Fe replacing Pd (FePd) in MoSi2-type Ti2Pd (site fraction 1/9) was studied in r2SCAN, where its unit-cell parameter a equals 3.085 Å, its c-axis lattice parameter equals 9.906 Å, its average distance from the dopant site to its 8 nearest neighbors equals 2.659 Å and its change in average atomic volume equals -1.318 %.

NbMo6 [C2/m] was studied in PBEsol, where its mean density of states in a window of roughly ±0.4 eV centred on EF equals 0.566 states/eV per atom.

Within MS-PBEl, monoclinic ordered MoSe0.5Te1.5 [No. 10] is found to have a conduction-band effective mass of 0.57 m_e.

Within r2SCAN, a neutral Sr vacancy (VSr) in tetragonal SrRhGe2Si [No. 107] (supercell of 45 atoms) is found to have a mean radial displacement of the defect's first coordination shell (positive outward) of -0.060 Å and a largest host-atom relaxation distance of 0.139 Å.

A neutral Br vacancy (VBr) in triclinic PdSe6Br2 [No. 2] (27 atoms per supercell, pure elements as reference) was studied in r2SCAN+D3(BJ), where its E_form equals 2.3 eV.

Within PBEsol, orthorhombic Ga4Al2P4SbAs [No. 65] is found to have an E_form of 0.0 eV/atom.

A neutral Pd-on-Sc antisite (site 1 of 2) in Sc3NbPd12 [P4/mmm] (32-atom cell, from the pure elements) was studied in PBEsol, where its E_form equals 3.7 eV.

Within r2SCAN, a neutral Mg vacancy (VMg) (next to 2 Mg and 6 Pd) in rhombohedral Mg4Pd3 [No. 148] (supercell of 28 atoms) is found to have a mean radial displacement of the defect's first coordination shell (positive outward) of -0.310 Å and a largest host-atom relaxation distance of 2.466 Å.

Neutral Pt on the Rh site (PtRh) in orthorhombic Y5Rh2Pt [No. 69] (supercell of 32 atoms) was studied in r2SCAN+rVV10, where its mean density of states in a window of roughly ±0.4 eV centred on EF equals 0.780 states/eV per atom.

A neutral N vacancy (VN) (site 2 of 2) in tetragonal Ga4N3P [No. 121] (32 atoms per supercell, pure elements as reference) was studied in HSE06 (remark: doubtful: it includes the strain energy of another functional's geometry), where its E_form equals 2.4 eV.

Bi replacing Pt (BiPt) in Cu3Au-type PtCu3 (site fraction 1/8) was studied in r2SCAN+SOC (remark: doubtful: it includes the strain energy of another functional's geometry), where its substitutional energy equals 1.8 eV.

A neutral Sr self-interstitial (Sr_{i}) in hexagonal SrHfCu4Al2 [No. 187] (32 atoms per supercell, pure elements as reference) was studied in r2SCAN, where its E_form equals 2.3 eV.